Calculated properties

Compound & Case & Theory & Result \\
\hline
gaseous Ti(NHtBu)4 & - & PBE0-D3(BJ) & Ti-N bond distance, center to ligand 1.904 Å; partial charge on the central Ti from IAO population analysis 1.36 e; q(Ti) of the central atom from Bader analysis 2.17 e \\
gaseous Ti(N(CH3)2)4 & - & PBE0-D3(BJ) & Ti–N distance, centre to ligand 1.903 Å; q(Ti) from IAO population analysis, central atom 1.33 e; Bader partial charge on the central titanium atom 2.12 e \\
gas-phase reaction Ti(N(CH3)2)4 + cyclo[NHSiH2NHSiH2] → Ti(cyclo[NSiH2NHSiH2])(N(CH3)2)3 + HN(CH3)2 & second reactant: a molecular model of a silazane ring of two Si; surface modeled: silicon nitride & ωB97X-D3(BJ) & newly formed Ti–N bond distance in product 1 1.93 Å; Mayer bond order (MBO) of the newly formed Ti–N bond in the first product 0.90; Hirshfeld charge of Ti in the first product 0.52 e; interatomic distance R(H-N) of the newly created bond in the second product 1.01 Å; Mayer bond order (MBO) of the newly formed H–N bond in the second product 0.98 \\
gas-phase silylation Ti(N(CH3)2)3Cp + SiH4 → Ti(N(CH3)2)2(SiH3)Cp + HN(CH3)2 & - & ωB97X-D3(BJ) & length of the reacting Ti–N bond in the first reactant 1.91 Å; MBO of the reacting Ti–N bond in reactant 1 1.00; Hirshfeld partial charge on the Ti atom of the first reactant 0.44 e; internuclear distance of the reacting H–Si bond in the second reactant 1.48 Å; Mayer bond order of the reacting H-Si bond in the second reactant 0.96 \\
intermediate of the gas-phase ligand exchange Ti(N(CH3)2)4 + BH3 → TiH(N(CH3)2)3 + BH2N(CH3)2 & S = 0, new bonds formed and old bonds not yet broken & ωB97X-D3(BJ) & scissile Ti–N bond distance 2.15 Å; Mayer bond order (MBO) of the Ti–N bond cleaved during the reaction 0.41; scissile B–H bond distance 1.25 Å; Mayer bond order (MBO) of the B–H bond cleaved during the reaction 0.76; Ti-H internuclear distance for the bond formed in going from reactants to products 2.11 Å; Ti–H Mayer BO (bond made in the reaction) 0.16 \\
the transition state of the gas-phase reaction Ti(N(CH3)2)4 + cyclo[NHSiH2NHSiH2] → Ti(cyclo[NSiH2NHSiH2])(N(CH3)2)3 + HN(CH3)2 & singlet path; second reactant: a molecular model of a silazane ring of two Si; surface modeled: silicon nitride & ωB97X-D3(BJ) & Ti-N distance (breaking bond) 2.11 Å; Mayer bond index of the breaking Ti···N bond 0.62; H-N distance (breaking bond) 1.22 Å; Mayer bond index of the breaking H···N bond 0.49; r_Ti–N (forming bond) 2.26 Å; Mayer bond order of the forming Ti-N bond 0.42 \\
second intermediate in the aqueous cleavage of the Ti-N bond of Ti(OH)3-NHTi(OH)3 (a cluster model of the oxidised surface of a nitride of Ti) by H2SO4 & 3 further explicit waters, etchant at 1 mol/L, its parts already together, a path on which the metal first binds the new group; at this point: with the bond whole and a new group other than water on the metal & B3LYP-D4/C-PCM & d(Ti–N) for the bond to the leaving group 2.118 Å \\
the second intermediate in the aqueous cleavage of the Ti-N bond of Ti(OOH)(OH)2-NHTi(OH)3 (a cluster model of titanium nitride in peroxide) by HO2⁻ (keeping its O-O bond) & 3 further explicit waters, etchant at 1 mol/L, a path on which the metal first binds the new group; at this point: with the bond whole and a new group other than water on the metal & B3LYP-D4/C-PCM & d(Ti–N) for the bond to the leaving group 2.086 Å \\
transition state of the gas-phase silylation Ti(N(CH3)2)3Cp + Si2H6 → Ti(N(CH3)2)2(SiH3)Cp + SiH3N(CH3)2 & reaction path with spin multiplicity 1 & ωB97X-D3(BJ) & Ti-N distance (breaking bond) 2.36 Å; Mayer bond index of the breaking Ti···N bond 0.34; Si···Si distance (breaking bond) 2.63 Å; Mayer bond index of the cleaving Si–Si bond 0.52; r_Ti–Si (forming bond) 2.83 Å; Mayer bond order of the forming Ti-Si bond 0.55 \\